DFT results

Compound  Space group  Functional  Magnetic moment [μB per atom]
RbBeBr3  C2/m  r²SCAN+rVV10  0.00
mullite-type GdMn2O5  -  r2SCAN meta-GGA  0.00
Hg4TeSeS2  I-42m  HSEsol  0.00
LaNbSi  P4/nmm  DFT (PBEsol)  0.00
Lu2Cu2Ag  P4/mbm  r2SCAN meta-GGA  0.00
LiNi9O10  P-1  r2SCAN meta-GGA  0.05
Ca3MoO6  R-3  r²SCAN+rVV10  0.00
YPdAg  Pmma  r2SCAN meta-GGA  0.00